First-principles data

When a H_i-La_Hf pair in HfO2 (hafnium(IV) oxide) in Pca2_1, No. 29 (charge -2, C1 symmetry, local vibrational mode: the 3rd highest of 3) is calculated with r²SCAN, the fraction of the mode's kinetic energy localized on the defect's H atom is 0.93 and the fraction of the mode's kinetic energy on one O atom 2.21 Å from the defect H atom is 0.03.